Simulation summary

Zr4InO2Se in P-6m2 by r2SCAN → electronic DOS in a window of about ±0.2 eV centered on the Fermi energy 0.618 states/eV per atom
Pt2Mo-type VNi₂ in Immm, orthorhombic, -0.8% equibiaxial strain in (001) by MEAM (force field) (remark: doubtful: it relaxed to a cell whose proportions differ from the given one's by over 8%) → E_strained − E_unstrained 1.796 meV per atom, mean in-plane stress σ∥ (positive = tensile) -2.980 GPa
Pd₂AgZn in P4/mmm, tetragonal by PBEsol (remark: without LO-TO splitting) → highest-frequency Γ mode without LO–TO splitting 222 cm^-1
MgBe₃S₂Te₂ in R3m, rhombohedral by r2SCAN → formation energy from the elements -0.8 eV/atom